DFT results

compound & space group & functional & Poisson's ratio (Voigt–Reuss–Hill average) & vL (polycrystal) [km s⁻¹] & isotropic aggregate VS [km s⁻¹] & θD from elastic constants [K] & expt. \\
\hline
MgO & Fm-3m & DFT (PBEsol) & 0.186 & 9.527 & 5.915 & 920.9 & Poisson's ratio = 0.18 (rock salt, 293 K), longitudinal speed of sound = 9.708 km/s (rock salt, 298 K, Hill average from single-crystal constants, ultrasonic pulse), transverse speed of sound = 5.9974 km/s, Debye temperature = 945 K (300 K, from elastic constants) \\